Compound; Symmetry; Case; Functional; Result
monoclinic AlGaP2; Cm, No. 8; -2.25% uniaxial strain along [010]; PBE; "strain energy 4.503 meV/atom; uniaxial tensile stress (negative in compression) -3.021 GPa"
monoclinic BaO6SrTi2; Cm, No. 8; +3% biaxial strain in the (001) plane, other dimensions held; MACE-MPA-0 (machine-learned potential); "strain energy 15.02 meV/atom; avg. in-plane stress (+ = tension) 5.426 GPa"